DFT results

* C28H16Cu2FeN12 [P-1]: r²SCAN+rVV10 Fe 3d orbital occupancy per atom 6.5, VBM-referenced center of mass of the occupied Fe 3d partial DOS -1.23 eV, Cu 3d orbital occupancy per atom 9.6, VBM-referenced center of mass of the occupied Cu 3d partial DOS -1.68 eV, C 2p orbital occupancy per atom 2.5, VBM-referenced center of mass of the occupied C 2p partial DOS -5.94 eV
* PuCoGa [P-62m]: r2SCAN meta-GGA Pu 6d orbital occupancy per atom 2.7, centre of gravity of the occupied Pu 6d states with respect to the Fermi energy -2.77 eV, Pu 5f orbital occupancy per atom 5.3, centre of gravity of the occupied Pu 5f states with respect to the Fermi energy -1.38 eV, Co 3d orbital occupancy per atom 7.8, centre of gravity of the occupied Co 3d states with respect to the Fermi energy -1.96 eV
* NiAuGa2Te4 [I-4]: r²SCAN+rVV10 Ga 4p orbital occupancy per atom 1.9, Te 5s orbital occupancy per atom 1.7, centre of gravity of the occupied Te 5s states with respect to the Fermi energy -12.15 eV, Te 5p orbital occupancy per atom 4.3, centre of gravity of the occupied Te 5p states with respect to the Fermi energy -3.74 eV
* La3Pd4In2 [C2/m]: r2SCAN meta-GGA La 5d orbital occupancy per atom 2.0, centre of gravity of the occupied La 5d states with respect to the Fermi energy -2.22 eV, La 4f orbital occupancy per atom 0.2, centre of gravity of the occupied La 4f states with respect to the Fermi energy -2.06 eV, Pd 4d orbital occupancy per atom 9.3, centre of gravity of the occupied Pd 4d states with respect to the Fermi energy -3.23 eV
* Zr2As5 [Cmcm]: r²SCAN+rVV10 Zr 4d orbital occupancy per atom 3.0, centre of gravity of the occupied Zr 4d states with respect to the Fermi energy -2.65 eV, As 4s orbital occupancy per atom 1.7, centre of gravity of the occupied As 4s states with respect to the Fermi energy -10.72 eV, As 4p orbital occupancy per atom 3.4, centre of gravity of the occupied As 4p states with respect to the Fermi energy -3.10 eV
* ScTiRh [P4/nmm]: r2SCAN meta-GGA Sc 3d orbital occupancy per atom 1.9, centre of gravity of the occupied Sc 3d states with respect to the Fermi energy -1.69 eV, Ti 3d orbital occupancy per atom 2.8, centre of gravity of the occupied Ti 3d states with respect to the Fermi energy -1.62 eV, Rh 4d orbital occupancy per atom 8.4, centre of gravity of the occupied Rh 4d states with respect to the Fermi energy -3.17 eV
* Li3LaI6 [C2]: r²SCAN+rVV10 La 5d orbital occupancy per atom 1.8, La 4f orbital occupancy per atom 0.2, VBM-referenced center of mass of the occupied La 4f partial DOS -0.74 eV, I 5p orbital occupancy per atom 5.5, VBM-referenced center of mass of the occupied I 5p partial DOS -1.23 eV
* BaAg2Al2 [P4/nmm]: r2SCAN meta-GGA Ba 5p orbital occupancy per atom 6.0, centre of gravity of the occupied Ba 5p states with respect to the Fermi energy -13.46 eV, Ag 4d orbital occupancy per atom 9.8, centre of gravity of the occupied Ag 4d states with respect to the Fermi energy -5.29 eV, Al 3p orbital occupancy per atom 2.5, centre of gravity of the occupied Al 3p states with respect to the Fermi energy -2.20 eV